DFT results

| formula | system | method | remark | initial-state Zn 1s core-level binding energy shift relative to the Zn average in the defect-free film [eV] | change in the atom's initial-state Zn 1s binding energy on introducing the defect [eV] |
|---|---|---|---|---|---|
| amorphous mixed oxide of indium, gallium and zinc in the atomic proportions 2:1:3 | Zn atom (bonded to 4 O; 2.34 Å from the defect) at interstitial H (charge +1; as a hydroxyl; nearest metals Zn at 2.3 Å, Ga at 2.5 Å, Ga at 2.6 Å, In at 2.6 Å and In at 2.9 Å) | r²SCAN | not checked against measurements; a learned potential made the glass; without the cell's charged background, about 0.2 eV higher per unit of positive charge; with the core hole its sign may differ | 0.30 | 0.29 |